Calculated properties

DFT-r2SCAN predicts that interstitial O in AlN (in the q = 0 charge state) (remark: such values missed their lab check) has an initial-state N 1s binding-energy shift from the perfect crystal (one atom 4.3 Å from the defect's centre) of 0.35 eV.

DFT-r2SCAN predicts that a complex of Ge replacing Si and P replacing Si in β-Si3N4 (space group P6_3/m, #176) (in the q = -1 charge state) (remark: such values missed their lab check) has an initial-state N 1s binding-energy shift from the perfect crystal (one atom 3.0 Å from the defect's centre) of -0.34 eV, an initial-state N 1s binding-energy shift from the perfect crystal (one atom 3.3 Å from the defect's centre) of -0.35 eV, an initial-state Si 2p binding-energy shift from the perfect crystal (mean over 2 atoms 3.5 Å from the defect's centre, the lower in value of 2 sorts there) of -1.48 eV, an initial-state Si 2p binding-energy shift from the perfect crystal (mean over 2 atoms 3.5 Å from the defect's centre, the higher in value of 2 sorts there) of -0.38 eV, an initial-state N 1s binding-energy shift from the perfect crystal (one atom 3.6 Å from the defect's centre, the 3rd highest in value of 3 sorts there) of -0.77 eV and an initial-state N 1s binding-energy shift from the perfect crystal (one atom 3.6 Å from the defect's centre, the 2nd highest in value of 3 sorts there) of -0.69 eV.

DFT-r2SCAN gives F on O's site next to a vacancy of O in Si2N2O (space group Cmc21) (charge -1) (remark: such values missed their lab check) an initial-state N 1s binding-energy shift from the perfect crystal (one atom 2.2 Å from the defect's centre) of -0.99 eV, an initial-state N 1s binding-energy shift from the perfect crystal (one atom 2.5 Å from the defect's centre) of -0.69 eV, an initial-state N 1s binding-energy shift from the perfect crystal (one atom 2.6 Å from the defect's centre) of -0.96 eV, an initial-state N 1s binding-energy shift from the perfect crystal (one atom 2.7 Å from the defect's centre) of -0.57 eV, an initial-state N 1s binding-energy shift from the perfect crystal (one atom 3.0 Å from the defect's centre, the lower in value of 2 sorts there) of -0.89 eV and an initial-state N 1s binding-energy shift from the perfect crystal (one atom 3.0 Å from the defect's centre, the higher in value of 2 sorts there) of -0.55 eV.

DFT-r2SCAN predicts that a complex of interstitial F and interstitial F in GaN (in the q = -2 charge state) (remark: such values missed their lab check) has an initial-state N 1s binding-energy shift from the perfect crystal (one atom 2.1 Å from the defect's centre) of -2.40 eV, an initial-state N 1s binding-energy shift from the perfect crystal (one atom 2.2 Å from the defect's centre) of -1.31 eV, an initial-state N 1s binding-energy shift from the perfect crystal (mean over 3 atoms 2.9 Å from the defect's centre, the lower in value of 2 sorts there) of -0.90 eV, an initial-state N 1s binding-energy shift from the perfect crystal (one atom 2.9 Å from the defect's centre, the higher in value of 2 sorts there) of -0.86 eV, an initial-state N 1s binding-energy shift from the perfect crystal (mean over 2 atoms 3.5 Å from the defect's centre) of -0.86 eV and an initial-state N 1s binding-energy shift from the perfect crystal (one atom 4.0 Å from the defect's centre) of -1.32 eV.

DFT-r2SCAN gives Mg replacing B in cubic BN (space group F-43m, #216) (in the q = -1 charge state) (remark: such values missed their lab check) an initial-state N 1s binding-energy shift from the perfect crystal (mean over 4 atoms 1.8 Å from the defect's centre) of -2.28 eV.